First-principles data

According to r2SCAN, interstitial lithium diffusion in tetragonal elemental tantalum (P42/mnm, tetragonal) (remark: not checked against measurements; activation energies built on it missed their lab check) has a migration barrier Em (∥ [001]) of 0.77 eV and an Em (3D) of 0.86 eV.